{"compound": "Zr2AuAg", "space_group": "P4mm, no. 99", "method": "BEEF-vdW", "electronic density of states near the Fermi level (within about 0.2 eV) [states/eV per atom]": 0.560, "avg. Fermi velocity vF [10⁵ m/s]": 4.746}
{"compound": "BaPd5Au7", "space_group": "C2, no. 5", "system": "neutral V_Au (next to 8 Au, 1 Ba and 5 Pd), periodic cell with 26 atoms", "method": "r2SCAN+SOC", "electronic density of states near the Fermi level (within about 0.4 eV) [states/eV per atom]": 0.498}
{"compound": "MgNiP", "space_group": "P6_3/mmc, no. 194", "system": "B_P, 1 in every 8 substituted", "method": "HISS", "electronic density of states near the Fermi level (within about 0.4 eV) [states/eV per atom]": 0.349}
{"compound": "SrCa2Au3", "space_group": "P4/mmm", "system": "(101) surface, 6.9 Å film", "method": "HSE06 hybrid DFT", "electronic density of states near the Fermi level (within about 0.2 eV) [states/eV per atom]": 0.395}